Calculated properties

When the gas-phase reaction Ni(MeCp)2 + H2 → Ni(MeCp)H + MeCpH is calculated with PBE0-D3(BJ), the magnitude of the imaginary frequency at the transition state is 1026 cm^-1, the breaking H-H bond length in the transition state is 1.154 Å, the Ni-C distance of the breaking bond at the TS is 3.154 Å, the dTS(C-H), forming bond is 1.306 Å and the dTS(Ni-H), forming bond is 1.621 Å.
When the gas-phase reaction PEt3 + H2O → PEt2(OH) + C2H6 is calculated with PBE0-D3(BJ), the magnitude of the imaginary frequency at the transition state is 1277 cm^-1, the O-H distance of the breaking bond at the TS is 1.348 Å, the P-C distance of the breaking bond at the TS is 2.419 Å, the dTS(C-H), forming bond is 1.279 Å and the dTS(P-O), forming bond is 2.106 Å.
When the gas-phase reaction LaI3 + H2O → LaI2(OH) + HI is calculated with PBE0-D3(BJ), the magnitude of the imaginary frequency at the transition state is 92 cm^-1, the O-H distance of the breaking bond at the TS is 2.291 Å, the La-I distance of the breaking bond at the TS is 3.402 Å, the dTS(I-H), forming bond is 1.630 Å and the dTS(La-O), forming bond is 2.103 Å.
We ran PBE0-D3(BJ) on the gas-phase reaction ScCp3 + H2O → ScCp2(OH) + CpH and found that its magnitude of the imaginary frequency at the transition state is 1089 cm^-1, its O-H distance of the breaking bond at the TS is 1.333 Å, its Sc-C distance of the breaking bond at the TS is 3.658 Å, its dTS(C-H), forming bond is 1.333 Å and its dTS(Sc-O), forming bond is 2.051 Å.